Simulation summary

bare cubic TaN(100), distorted, reaction MoO2Cl2 → MoO2Cl* + Cl* at a full inhibitor layer of pyridine (bound by pyridine → C5H4N* + ½ H2; 5.2 per nm²), 1.54 nm² cell | r²SCAN+rVV10 (remark: the ideal slab's distortion is peculiar to this cell; the reference layer relaxed to a lower form) | Bader charge on the reacting Ta atom in the transition state: 2.12 e | Bader charge on the reacting Mo atom in the transition state: 2.18 e | Bader charge on the reacting Cl atom in the transition state: -0.66 e